First-principles data

* Th7Pt3 (space group P63mc), (10-10) surface: r²SCAN+rVV10 surface energy σ 1.43 J m⁻²
* Hg2Ti5N4 (space group P-3m1): r²SCAN calculated band gap Eg 0.00 eV
* SnCuF6 (space group P-1, #2): a learned potential, on slabs that it relaxed and DFT didn't ⟨γ⟩_Wulff (MLIP-relaxed slabs, not DFT-relaxed) 0.32 J m⁻², Wulff area fraction of the main facet family from slabs relaxed with a machine-learning potential but not with DFT 37 %, Wulff shape flatness (MLIP-relaxed slabs, no DFT relaxation) 1.16, elongation of the Wulff construction from slabs optimized with a machine learning interatomic potential but not with DFT 1.09, Wulff particle sphericity Ψ (surface slabs relaxed by a machine-learning force field, not DFT) 0.80
* CsCl-type lanthanum monotelluride: GGA-PBE net spin moment 0.24 Bohr magnetons per atom